{"formula": "NaTbIn₂Cl₆", "sg": "P2₁/c, no. 14", "xc": "r2SCAN+rVV10", "formation energy per atom [eV atom⁻¹]": -1.91}
{"formula": "La₆CoIr", "sg": "R3̄, no. 148", "xc": "DFT-r2SCAN", "formation energy per atom [eV atom⁻¹]": -0.23}
{"formula": "MgIn₆Sn₂", "sg": "P3̄m1, no. 164", "xc": "DFT-r2SCAN", "formation energy per atom [eV atom⁻¹]": 0.04}
{"formula": "CuNi4Se8", "sg": "F-43m", "xc": "DFT-r2SCAN", "formation energy per atom [eV atom⁻¹]": -0.32}
{"formula": "C₁₆H₁₆N₂O₂S", "sg": "P1̄, no. 2", "xc": "r2SCAN+rVV10", "formation energy per atom [eV atom⁻¹]": -0.14}
{"formula": "Tl₃Sc₂USe₆", "sg": "C2/m, no. 12", "xc": "r2SCAN+rVV10", "formation energy per atom [eV atom⁻¹]": -1.36}
{"formula": "BaCaLa₂Pt", "sg": "P4/mmm, no. 123", "xc": "DFT-r2SCAN", "formation energy per atom [eV atom⁻¹]": -0.47}
{"formula": "B2SO6", "sg": "Ibam", "xc": "DFT-r2SCAN", "formation energy per atom [eV atom⁻¹]": -1.92}
{"formula": "Cs₂K₂TiO₄", "sg": "I4̄2m, no. 121", "xc": "r2SCAN+rVV10", "formation energy per atom [eV atom⁻¹]": -2.22}
{"formula": "Tl₃Mn₂PuSe₆", "sg": "C2/m, no. 12", "xc": "r2SCAN+rVV10", "formation energy per atom [eV atom⁻¹]": -0.90}
{"formula": "Zr2CuGa3", "sg": "Cm", "xc": "DFT-r2SCAN", "formation energy per atom [eV atom⁻¹]": -0.60}
{"formula": "MgPt₅Ge", "sg": "P4/mmm, no. 123", "xc": "DFT-r2SCAN", "formation energy per atom [eV atom⁻¹]": -0.55}
{"formula": "Ca₅AgGa₄", "sg": "P4/mmm, no. 123", "xc": "DFT-r2SCAN", "formation energy per atom [eV atom⁻¹]": -0.44}
{"formula": "Nb₄C₂AsP", "sg": "P6̄m2, no. 187", "xc": "DFT-r2SCAN", "formation energy per atom [eV atom⁻¹]": -0.82}
{"formula": "BaMg₂Ag₄Zn", "sg": "R3̄m, no. 166", "xc": "DFT-r2SCAN", "formation energy per atom [eV atom⁻¹]": -0.13}
{"formula": "Cu₅Ga₃", "sg": "Cmcm, no. 63", "xc": "DFT-r2SCAN", "formation energy per atom [eV atom⁻¹]": -0.07}
{"formula": "BaPdBiSb", "sg": "Cmcm", "xc": "r2SCAN+rVV10", "formation energy per atom [eV atom⁻¹]": -0.83}
{"formula": "LiPa₂Pt₃", "sg": "C2/m, no. 12", "xc": "DFT-r2SCAN", "formation energy per atom [eV atom⁻¹]": -0.97}
{"formula": "Na₂CS₃", "sg": "C2/c, no. 15", "xc": "DFT-r2SCAN", "formation energy per atom [eV atom⁻¹]": -0.59}
{"formula": "Cs₃Pr₂YSe₆", "sg": "C2/m, no. 12", "xc": "r2SCAN+rVV10", "formation energy per atom [eV atom⁻¹]": -2.03}
{"formula": "NiMnSbO6", "sg": "P-31c", "xc": "r2SCAN+U", "formation energy per atom [eV atom⁻¹]": -1.42}
{"formula": "La₄SbAsS₂", "sg": "P2/m, no. 10", "xc": "r2SCAN+rVV10", "formation energy per atom [eV atom⁻¹]": -2.05}
{"formula": "Ba₅Sm₈Mn₄O₂₁", "sg": "I4/m, no. 87", "xc": "r2SCAN+U", "formation energy per atom [eV atom⁻¹]": -3.22}
{"formula": "Ba₂CmTaO₆", "sg": "R3̄, no. 148", "xc": "DFT-r2SCAN", "formation energy per atom [eV atom⁻¹]": -3.35}